When one H2 molecule in InGaZnO4 in the amorphous state is calculated with r²SCAN on r²SCAN+rVV10 geometries (remark: not checked against measurements; a learned potential made the glass; for the intact gas, which may also react with the glass; in some cells a lower path may be missing, or the gas reacts beyond the saddle), the barrier to permeation (highest point of the easiest path through the glass, relative to the free gas, median over 5 cells) is 1.86 eV.